Simulation summary

## Rh (space group Fm-3m, cubic), pair of substitutional titanium (replacing rhodium) and interstitial oxygen atoms, supercell of 108 sites, pair distance 3.19 Å, 2 shared host neighbours, O with 4 neighbouring Rh
r2SCAN meta-GGA results
nearest O–Rh separation: 1.91 angstrom